Simulation summary

- gaseous Pd(acac)2, name: bis(acetylacetonato)palladium: ωB97M-V//ωB97X-D3(BJ) Pd 4d component of the MO hosting the attached electron after geometry relaxation of the anion 63 %, O 2p component of the MO hosting the attached electron after geometry relaxation of the anion 27 %, C 2p component of the MO hosting the attached electron after geometry relaxation of the anion 4 %, r<sub>rms</sub> of the extra electron's orbital in the relaxed anion 1.7 Å
- gaseous PdCl2(PMe3), name: dichloro(trimethylphosphine)palladium: ωB97M-V//ωB97X-D3(BJ) Pd 4d component of the MO hosting the attached electron after geometry relaxation of the anion 44 %, Cl 3p component of the MO hosting the attached electron after geometry relaxation of the anion 24 %, P 3p component of the MO hosting the attached electron after geometry relaxation of the anion 15 %, P 3s component of the MO hosting the attached electron after geometry relaxation of the anion 8 %, proportion of the added electron's orbital lying outside the occupied shells of the free atoms at the optimized anion geometry 5 %, r<sub>rms</sub> of the extra electron's orbital in the relaxed anion 2.1 Å
- gaseous PdH, name: palladium monohydride: ωB97M-V//ωB97X-D3(BJ) Pd 4d component of the MO hosting the attached electron after geometry relaxation of the anion 40 %, Pd 5s component of the MO hosting the attached electron after geometry relaxation of the anion 37 %, H 1s component of the MO hosting the attached electron after geometry relaxation of the anion 15 %, proportion of the added electron's orbital lying outside the occupied shells of the free atoms at the optimized anion geometry 9 %, r<sub>rms</sub> of the extra electron's orbital in the relaxed anion 1.9 Å
- gaseous Pd(OH), name: hydroxopalladium: ωB97M-V//ωB97X-D3(BJ) Pd 4d component of the MO hosting the attached electron after geometry relaxation of the anion 56 %, Pd 5s component of the MO hosting the attached electron after geometry relaxation of the anion 20 %, O 2p component of the MO hosting the attached electron after geometry relaxation of the anion 13 %, proportion of the added electron's orbital lying outside the occupied shells of the free atoms at the optimized anion geometry 11 %, r<sub>rms</sub> of the extra electron's orbital in the relaxed anion 1.6 Å
- gaseous PdCp(OH), name: (cyclopentadienyl)(hydroxo)palladium: ωB97M-V//ωB97X-D3(BJ) Pd 4d component of the MO hosting the attached electron after geometry relaxation of the anion 53 %, C 2p component of the MO hosting the attached electron after geometry relaxation of the anion 25 %, O 2p component of the MO hosting the attached electron after geometry relaxation of the anion 11 %, Pd 5s component of the MO hosting the attached electron after geometry relaxation of the anion 6 %, proportion of the added electron's orbital lying outside the occupied shells of the free atoms at the optimized anion geometry 6 %, r<sub>rms</sub> of the extra electron's orbital in the relaxed anion 1.8 Å